Calculated properties

crystal	space group	system	functional	result
PBr3	Pnma	-	HSE	calculated E_g 4.00 eV
CsGa3(SeO3)2F6	P63mc	-	r²SCAN	electron effective mass m* 4.70 m_e
LiCo6Ge6	P6/mmm	-	r²SCAN	avg. Bader vol. (Li) 3.4 Å^3; avg. Bader vol. (Co) 11.5 Å^3; avg. Bader vol. (Ge) 15.2 Å^3
ZrW4O12	#139	-	r2SCAN+U	average Zr Bader charge 2.66 e; average W Bader charge 2.94 e; average O Bader charge -1.20 e
TlCu4S3	#123	-	r²SCAN	EFG V_zz (Tl) 0.80 ×10²¹ V/m²; Tl-site field-gradient asymmetry parameter 0.00; EFG V_zz (Cu) -3.75 ×10²¹ V/m²; Cu-site field-gradient asymmetry parameter 0.21; absolute value of eQV_zz/h at the copper nucleus 19.9 MHz; maximum copper nuclear quadrupole resonance (NQR) frequency 10.0 MHz
NiPd2Sn6	#14	119Sn Mössbauer parameters	r²SCAN	mean isomer shift δ with respect to CaSnO3 or SnO2 2.31 mm/s
Zr2NbGa	#123	-	r²SCAN	ratio of absorption cross-section to particle volume for a small sphere suspended in water at wavelengths of 400 to 700 nm 12 μm²/μm³; ratio of absorption cross-section to particle volume for a small sphere suspended in water at wavelengths of 700 to 1350 nm 4.2 μm²/μm³
Ta2VC3	#12	-	r²SCAN	shear modulus 219 GPa; E-modulus 527 GPa; Poisson ratio 0.20; density 11.8 g/cm³; bulk modulus under hydrostatic loading 296 GPa; universal anisotropy index A^U 0.07
Y12Ni6Sb	#204	-	r²SCAN	avg. Bader vol. (Y) 20.3 Å^3; avg. Bader vol. (Ni) 26.3 Å^3; avg. Bader vol. (Sb) 47.1 Å^3
Pt3CuZn	#15	-	r²SCAN	atomic volume 14.2 Å3/atom
Au7Sn2Ge2	#12	-	r²SCAN	enthalpy of formation 0.06 eV atom⁻¹
Li3Sc2HfS6	C2/m	-	r²SCAN	CIELAB lightness L* 50; CIELAB red-green coordinate a* 0.00; CIE b* -10; chroma C* 10
PbCdZnF6	#163	-	r²SCAN	EFG V_zz (Pb) -1.20 ×10²¹ V/m²; Pb-site field-gradient asymmetry parameter 0.00; EFG V_zz (Cd) 4.97 ×10²¹ V/m²; Cd-site field-gradient asymmetry parameter 0.00; EFG V_zz (Zn) 0.65 ×10²¹ V/m²; Zn-site field-gradient asymmetry parameter 0.00
Fe2Pd8Sb	#12	-	r²SCAN	average Fe Bader charge 0.81 e; average Pd Bader charge -0.28 e; average Sb Bader charge 0.61 e
Pd6ZnSb	P4/mmm	-	r²SCAN	enthalpy of formation -0.37 eV atom⁻¹
Ca2Zn4AlGe3	#115	-	r²SCAN	unscreened intraband plasma energy 4.37 eV; minimum principal-axis bare plasma energy ħω_p,min 1.42 eV; energy of the lowest plasmon mode 13.99 eV; absorptance averaged over the solar spectrum in the opaque limit 46 %; daylight transmission at 10 nm thickness 19 %; hyperbolic bandwidth 0.62 eV
MgMn2Ga2	#127	-	r2SCAN with spin–orbit coupling	spin part of the magnetisation 1.00 T
TlHgIF2	#11	-	r2SCAN+rVV10	valence band DOS mass 1.2 m_e; 300 K effective density of valence-band states N_V 3.2e+19 per cm³; energy offset between the first and second valence bands 0.19 eV
Ba2ScUO6	Fm-3m	-	r2SCAN+U	Sc–O nearest-neighbor distance 2.11 Å; U–O nearest-neighbor distance 2.15 Å; Ba–O nearest-neighbor distance 3.01 Å
La3Ni2Zn2Si4	#71	-	r²SCAN	DOS at E_F 0.57 per eV per atom
La3In2Ga	#164	-	r²SCAN	plasma energy 3.19 eV; RMS Fermi velocity 5.15 ×10⁵ m/s; interconnect figure of merit ρλ 29.4 ×10⁻¹⁶ Ω m²; lowest Drude plasma frequency 3.14 eV; largest intraband plasma frequency 3.27 eV; best-axis ρλ 29.3 ×10⁻¹⁶ Ω m²
CuCoSe6	#2	-	r²SCAN	avg. Bader vol. (Cu) 14.6 Å^3; avg. Bader vol. (Co) 10.4 Å^3; avg. Bader vol. (Se) 25.3 Å^3
CuGeF6	P21/c	-	r²SCAN	elastic stiffness C46 7.0 GPa
Na2InGaTe4	#82	-	r2SCAN+rVV10	calculated E_g 1.87 eV